monoclinic MgAs$_2$P$_2$ (P2$_1$/c, no. 14) was studied in r2SCAN+rVV10 (remark: doubtful: it includes the strain energy of another functional's geometry), where its mixing enthalpy with respect to P21/c MgP$_4$ and P21/c MgAs$_4$ equals 36.74 meV/atom.